Calculated properties

Compound	System	Method	Remark	Result
HfF4(100)	ligand transfer F* + Al(CH3)3 → CH3* + AlF(CH3)2, which hands CH3 to a top Hf atom (originally bonded to 6 F; already with 1 CH3 in place of as many F), 1.52 nm² cell	r²SCAN+rVV10	the saddle may be that of another motion	Bader atomic charge of the reacting fluorine atom in the transition-state structure -0.85 e; Bader atomic charge of the reacting aluminum atom in the transition-state structure 2.38 e; Bader atomic charge of the reacting carbon atom in the transition-state structure -0.46 e
amorphous-phase SiO₂, θ(F) = 4.1 nm⁻²	ligand transfer F* + SiHCl(CH3)2 → H* + SiFCl(CH3)2, which hands H to a top Si atom (originally bonded to 3 O and 1 F), 1.45 nm² supercell	r²SCAN+rVV10	one patch of a glass that a learned potential made; the surface is metastable, as it has a lower form	Bader atomic charge of the reacting fluorine atom in the transition-state structure -0.90 e; Bader atomic charge of the reacting hydrogen atom in the transition-state structure -0.74 e
(110) surface of tantalum carrying 3.3 F per nm² on the terrace	etch step *TaF3 + *F → TaF4(g) (the Ta is an adatom, and takes F from the terrace), 1.23 nm² supercell	r²SCAN+rVV10	-	Bader atomic charge of the reacting fluorine atom in the transition-state structure -0.73 e